DFT results

We ran PBEsol+DMFT at 600 K with a fixed double counting, paramagnetic on titanium iron arsenide (TiFeAs) (space group P-62m) and found that its paramagnetic DMFT band gap is 0.0 eV, its m*/m_band (DMFT) is 2.84, its linear specific-heat coefficient γ (DMFT, per f.u.) is 45.2 mJ/(mol K²), its maximum DMFT instantaneous local moment √⟨m_z²⟩ is 1.99 Bohr magnetons and its largest long-time local moment (z component, paramagnetic DMFT) is 1.16 Bohr magnetons.

When Ti3VMo intermetallic (space group P21/m) is calculated with r2SCAN+DMFT at 600 K with a fixed double counting, paramagnetic, the paramagnetic DMFT band gap is 0.0 eV, the m*/m_band (DMFT) is 1.25, the linear specific-heat coefficient γ (DMFT, per f.u.) is 19.6 mJ/(mol K²), the maximum DMFT instantaneous local moment √⟨m_z²⟩ is 1.97 Bohr magnetons and the largest long-time local moment (z component, paramagnetic DMFT) is 0.50 Bohr magnetons.

We ran PBEsol+DMFT at 600 K with a fixed double counting, paramagnetic on Mn6Fe7 intermetallic (space group R-3m) and found that its paramagnetic DMFT band gap is 0.0 eV, its maximum DMFT instantaneous local moment √⟨m_z²⟩ is 3.74 Bohr magnetons and its long-time local moment from DMFT is 3.58 Bohr magnetons.

When Fe8N (space group I4/mmm) (double counting: fixed, kelvin: 600) is calculated with r2SCAN+DMFT at 600 K with a fixed double counting, paramagnetic, the paramagnetic DMFT band gap is 0.0 eV, the largest long-time local moment (z component, paramagnetic DMFT) is 2.36 Bohr magnetons and the maximum DMFT instantaneous local moment √⟨m_z²⟩ is 2.66 Bohr magnetons.

When strontium niobium oxide (Sr4Nb3O10) (space group I4/mmm) (u: 2.1, j: 0.48, double counting: following, bands: pbesol, kelvin: 600) is calculated with PBEsol+DMFT at 600 K with U = 2.1 eV and J = 0.48 eV, paramagnetic, the paramagnetic DMFT band gap is 0.0 eV, the m*/m_band (DMFT) is 1.18, the linear specific-heat coefficient γ (DMFT, per f.u.) is 14.3 mJ/(mol K²), the largest long-time local moment (z component, paramagnetic DMFT) is 0.25 Bohr magnetons and the maximum DMFT instantaneous local moment √⟨m_z²⟩ is 1.50 Bohr magnetons.

When titanium tin oxide (Ti3SnO) (space group Pm-3m) (j: 0.0, double counting: fixed, bands: r2scan, kelvin: 600) is calculated with r2SCAN+DMFT at 600 K with J = 0 eV and a fixed double counting, paramagnetic, the paramagnetic DMFT band gap is 0.0 eV, the m*/m_band (DMFT) is 1.29, the linear specific-heat coefficient γ (DMFT, per f.u.) is 30.6 mJ/(mol K²), the largest long-time local moment (z component, paramagnetic DMFT) is 0.22 Bohr magnetons and the maximum DMFT instantaneous local moment √⟨m_z²⟩ is 1.451 Bohr magnetons.

When δ-Ni2Al3 is calculated with r2SCAN+DMFT at 600 K with a fixed double counting, paramagnetic, the paramagnetic DMFT band gap is 0.0 eV, the m*/m_band (DMFT) is 1.09, the linear specific-heat coefficient γ (DMFT, per f.u.) is 3.1 mJ/(mol K²), the maximum DMFT instantaneous local moment √⟨m_z²⟩ is 0.91 Bohr magnetons and the largest long-time local moment (z component, paramagnetic DMFT) is 0.03 Bohr magnetons.

When FeAl6 intermetallic (space group Cmcm) is calculated with r2SCAN+DMFT at 600 K with a fixed double counting, paramagnetic, the paramagnetic DMFT band gap is 0.0 eV, the m*/m_band (DMFT) is 1.11, the linear specific-heat coefficient γ (DMFT, per f.u.) is 5.4 mJ/(mol K²), the maximum DMFT instantaneous local moment √⟨m_z²⟩ is 1.59 Bohr magnetons and the largest long-time local moment (z component, paramagnetic DMFT) is 0.09 Bohr magnetons.

When Y3Ni6Al2 intermetallic (space group Im-3m) is calculated with PBEsol+DMFT at 600 K with a fixed double counting, paramagnetic, the paramagnetic DMFT band gap is 0.0 eV, the m*/m_band (DMFT) is 1.14, the linear specific-heat coefficient γ (DMFT, per f.u.) is 17.0 mJ/(mol K²), the maximum DMFT instantaneous local moment √⟨m_z²⟩ is 1.00 Bohr magnetons and the largest long-time local moment (z component, paramagnetic DMFT) is 0.04 Bohr magnetons.

When ZrNbGa intermetallic (space group P63/mmc) (double counting: fixed, bands: r2scan, kelvin: 600) is calculated with r2SCAN+DMFT at 600 K with a fixed double counting, paramagnetic, the paramagnetic DMFT band gap is 0.0 eV, the m*/m_band (DMFT) is 1.08, the linear specific-heat coefficient γ (DMFT, per f.u.) is 3.3 mJ/(mol K²), the largest long-time local moment (z component, paramagnetic DMFT) is 0.08 Bohr magnetons and the maximum DMFT instantaneous local moment √⟨m_z²⟩ is 1.67 Bohr magnetons.

We ran r2SCAN+DMFT at 600 K with a fixed double counting, paramagnetic on FeNi7 intermetallic (space group Fm-3m) and found that its paramagnetic DMFT band gap is 0.0 eV, its maximum DMFT instantaneous local moment √⟨m_z²⟩ is 2.82 Bohr magnetons and its largest long-time local moment (z component, paramagnetic DMFT) is 2.59 Bohr magnetons.

When Fe3CoGa intermetallic (space group Cm) is calculated with r2SCAN+DMFT at 600 K with a fixed double counting, paramagnetic, the paramagnetic DMFT band gap is 0.0 eV, the maximum DMFT instantaneous local moment √⟨m_z²⟩ is 2.60 Bohr magnetons and the largest long-time local moment (z component, paramagnetic DMFT) is 2.29 Bohr magnetons.

We ran PBEsol+DMFT at 600 K with a fixed double counting, paramagnetic on LaTi2Ir2 intermetallic (space group I4/mmm) and found that its paramagnetic DMFT band gap is 0.0 eV, its m*/m_band (DMFT) is 1.09, its linear specific-heat coefficient γ (DMFT, per f.u.) is 13.4 mJ/(mol K²), its instantaneous local moment from dynamical mean-field theory is 1.578 Bohr magnetons and its long-time local moment from DMFT is 0.12 Bohr magnetons.

When Mn5Fe (space group Cmmm) is calculated with PBEsol+DMFT at 600 K with a fixed double counting, paramagnetic, the paramagnetic DMFT band gap is 0.0 eV, the maximum DMFT instantaneous local moment √⟨m_z²⟩ is 3.45 Bohr magnetons and the largest long-time local moment (z component, paramagnetic DMFT) is 3.17 Bohr magnetons.

We ran r2SCAN+DMFT at 600 K with a fixed double counting, paramagnetic on titanium aluminum carbide (Ti8AlC4) (space group I4/m) and found that its paramagnetic DMFT band gap is 0.0 eV, its m*/m_band (DMFT) is 1.13 and its instantaneous local moment from dynamical mean-field theory is 1.561 Bohr magnetons.

We ran r2SCAN+DMFT at 600 K with a fixed double counting, paramagnetic on MnGa2 intermetallic (space group P4/mmm) and found that its paramagnetic DMFT band gap is 0.0 eV, its maximum DMFT instantaneous local moment √⟨m_z²⟩ is 2.99 Bohr magnetons and its largest long-time local moment (z component, paramagnetic DMFT) is 2.53 Bohr magnetons.